With hybrid DFT (HSE06), we obtain for In12Ga3SiN14 (I-4, No. 82) a calculated widest band gap in the vicinity of the Fermi level of 0.253 eV, a calculated energy separation between the highest filled and lowest empty states of 0.253 eV and a max. atomic spin moment ms of 0.174 Bohr magnetons.

With MACE-MPA-0 (machine-learned potential), we obtain for a neutral O vacancy (site 7 of 8) in Cd3In2GeO8 (Cm) (28-atom cell, from the pure elements) a formation enthalpy of 3.1 eV.